compound & symmetry & system & theory & phonon mean free path at 10% cumulative thermal conductivity [nm] & phonon mean free path at 50% cumulative thermal conductivity [nm] & phonon mean free path at 90% cumulative thermal conductivity [nm] \\
\hline
wurtzite beryllia & P6_3mc & T = 300 K, BTE-RTA & PBEsol (partly with r2SCAN force constants) + Boltzmann transport (3- and 4-phonon and isotope scattering) & 54 & 91 & 1100 \\
gallium(III) arsenide & - & T = 300 K, BTE-RTA & r2SCAN + Boltzmann transport (3- and 4-phonon and isotope scattering) & 25 & 180 & 1800 \\